Computed values

the gas-phase dissociative ionization e⁻ + ZnH(NEt2) → ZnH⁺ + NEt2 + 2 e⁻ was studied in B2GP-PLYP-D3(BJ)//ωB97X-D3(BJ) (remark: not checked against measurements), where its thermochemical threshold energy at 0 K equals 10.98 eV.

A substitutional Ag impurity in body-centered cubic W was studied in r²SCAN (remark: the same calculation in PBEsol missed its lab check), where its relaxation volume equals 1.0 Å³, its slope of the formation energy with tensile biaxial strain in the (110) plane equals -24 meV/% and its slope of the formation energy with tensile strain under uniaxial stress along [100] equals -9 meV/%.

Within PBEsol ΔSCF on r²SCAN+rVV10 geometries, a surface O atom (bonded to Si, and to Mo of the adsorbate; 0.5 Å below the adsorbate-free surface's top heavy atom) beside the adsorbed product of the step O-Mo(NtBu)2(NMe2)* + H2O → O-Mo(NtBu)2(OH)* + HNMe2 (earlier: Mo(NtBu)2(NMe2)2 binds at O-H and loses NMe2 as HNMe2) on α-cristobalite SiO2(101) with 4.9 single silanols per nm² (coverage 0.61 per nm²) (remark: its lab check passed, but had no case like this; the product may have lower forms) is found to have a core-level O 1s binding energy (from the vacuum level of the adsorbate-free surface, calibrated to one measured line) of 536.92 eV and a core-level O 1s binding-energy shift (relative to the substrate's own line) of -1.02 eV.

the gas-phase electron–CFCl2Br collision process yielding the CCl2Br⁺ fragment ion, a neutral F atom and 2 free electrons was studied in PBE0-D3(BJ)//ωB97X-D3(BJ), where its thermochemical threshold energy at 0 K equals 12.29 eV.

the gas-phase electron–SiOBr2 collision process yielding the SiOBr⁺ fragment ion, a neutral Br atom and 2 free electrons was studied in PBE0-D3(BJ)//ωB97X-D3(BJ) (remark: not checked against measurements), where its thermochemical threshold energy at 0 K equals 12.70 eV.

An H atom (neighbours Zn at 1.71 Å (which has 4 O), In at 1.87 Å (4 O); nearest O at 2.70 and 2.76 Å) at an O vacancy holding two H (charge 0; as two H on metals; the missing O was bonded to 2 In and 2 Zn; nearest metals In at 2.1 Å, Zn at 2.2 Å, Zn at 2.3 Å, In at 2.3 Å and Zn at 3.3 Å) in non-crystalline In-Zn oxide of metal composition In:Zn = 2:1 was studied in LAK on r²SCAN geometries (remark: such values missed their lab check, which had only other elements; a learned potential made the glass), where its quadrupole coupling C_Q of ²H equals 0.078 MHz and its field-gradient asymmetry η equals 0.10.

the gas-phase reaction Zn(C2H5)(dmap) → Zn(C2H5) + dmap (dmap: 1-dimethylamino-2-propoxide) was studied in r²SCAN-D4//PBE0-D3(BJ) (remark: not checked against measurements), where its reaction enthalpy at 298 K equals 368.1 kJ/mol.

Within HSE, interstitial C next to interstitial F in diamond cubic Si in Fd-3m (charge 0, spin 1/2, about Cs symmetry, nucleus: Si with 4 Si at 2.30 to 2.37 Å, 3.4 Å from the atom with the most spin, mean of 2 alike) (remark: sensitive to the k-mesh; the isotropic part lacks core polarization) is found to have a principal ²⁹Si hyperfine value (smallest in size) of -31.9 MHz, a principal ²⁹Si hyperfine value (middle in size) of -32.6 MHz and a principal ²⁹Si hyperfine value (largest in size) of -51.7 MHz.

The reaction Si-C + H2S → Si-SH + H-C of one molecule with one Si-C bond in amorphous SiCN:H dielectric whose H atomic fraction is 39% (represented by Si36N22C28H54) (at one 1.89 Å bond picked for a low transition state and for a low product, with the attacked Si bonded to 1 H, 1 N and 2 C, and the leaving C to 1 H and 3 Si at angles of 90°, 110° and 146° to the bond) was studied in transition-state theory on r²SCAN+rVV10 (remark: not checked against measurements; the glass is a bond-switching model; may be several orders of magnitude too high; rough, as the saddle's unstable mode wasn't resolved; no tunnelling or back reaction), where its log10 of the rate constant in s⁻¹ (once the molecule is beside the bond, 25 °C) equals -17.0 and its log10 of the rate per bond in s⁻¹ (in equilibrium with the gas at 1 bar, 25 °C) equals -17.1.

Within r²SCAN-D4/SMD//B3LYP-D4, the splitting of GeH3-OH at its Ge-O bond by H3PO4 with water as the solvent (extra explicit waters: 3, etchant: 1 M, mechanism: associative) (remark: this method missed its lab check) is found to have a Gibbs energy barrier at 25 °C (largest rise from the reactants or any minimum reached first) of 47.8 kJ/mol and a log10 of the Eyring rate per bond in s⁻¹ (25 °C, 1 mol/L of etchant) of 4.4.

Within LDA, Pca2₁ ZrO2 with 3.12% Al on cation sites and 1.56% F on anion sites (σ = 0, Zr31AlO63F SQS (one configuration), monodomain, direction 1 = longest axis, direction 3 = +P defined from the fluorite structure) (remark: not checked against measurements) is found to have an elastic constant C44 of 84 GPa, an elastic constant C55 of 87 GPa and an elastic constant C66 of 123 GPa.

the gas-phase reaction Cu(OH) → Cu + OH was studied in ωB97M-V//PBE0-D3(BJ) (remark: not checked against measurements), where its bond dissociation enthalpy at 298 K equals 312.6 kJ/mol, its Gibbs energy of reaction at 298 K and 1 bar equals 281 kJ/mol, its Gibbs energy of reaction at 500 K and 1 bar equals 259 kJ/mol and its Gibbs energy of reaction at 700 K and 1 bar equals 237 kJ/mol.

An O atom (bonded to 1 In and 3 Ga at 1.91 to 2.37 Å) in non-crystalline In-Ga oxide of metal composition In:Ga = 1:5 (quenched, defect-free, sample ID 1) was studied in LAK on r²SCAN geometries (remark: such values missed their lab check; a learned potential made the glass), where its quadrupole coupling C_Q of ¹⁷O equals -1.53 MHz.

Within scalar-relativistic LDA, the Ca + Ga system (two neutral atoms in free space) (lowest-energy state found, with respect to the isolated atoms) (remark: not checked against measurements) is found to have an interaction energy (1.1 Å apart) of 62.99 eV, an interaction energy (1.2 Å apart) of 41.75 eV, an interaction energy (1.3 Å apart) of 27.92 eV, an interaction energy (1.4 Å apart) of 18.92 eV, an interaction energy (1.5 Å apart) of 12.99 eV and an interaction energy (1.6 Å apart) of 9.020 eV.

Within HSE06 on r²SCAN geometries, an In atom (bonded to 6 O; 3.96 Å from the defect) at an O vacancy holding one H (charge +1; as H on metal; the missing O was bonded to 1 In, 1 Ga and 1 Zn; nearest metals Ga at 1.8 Å, In at 2.1 Å, Zn at 2.4 Å, In at 3.2 Å and Zn at 3.3 Å) in amorphous In-Ga-Zn oxide (In:Ga:Zn = 4:2:3) (remark: such values missed their lab check, which had only other elements; a learned potential made the glass) is found to have a quadrupole coupling C_Q of ¹¹⁵In of -113 MHz.

Within transition-state theory on ωB97M-V//r²SCAN+rVV10, the reaction [C6H6N]* + AlMe2(OiPr) → Me* + [C6H6N]AlMe(OiPr) (AlMe2(OiPr) = isopropoxodimethylaluminium) at a full inhibitor layer of aniline (bound by aniline + OH* → C6H6N* + H2O; 4.5 per nm²) on amorphous Al2O3 with 7.2 OH per nm² (1.11 nm² cell, gas at 10 Pa) (remark: not checked against measurements; a higher saddle may lie on the way; an unconfirmed saddle; one patch of a glass that a learned potential made; the slab has a lower form; with estimated vibrations) is found to have a log10 of the rate constant of the reaction from the adsorbed state in s⁻¹ (250 °C) of -16.6.